Simulation summary

Compound, Space group, Case, Functional, Result
TaMo₂CN₂, "P-6m2, hexagonal", "(11-20) surface plane, film thickness 7.2 Å", r2SCAN, electronic density of states near the Fermi level (within about 0.2 eV) 0.478 states/eV per atom
Ba₂PbF₆, "Immm, orthorhombic", "(001) surface plane, film thickness 6.4 Å", SOGGA, computed direct band gap 4.771 eV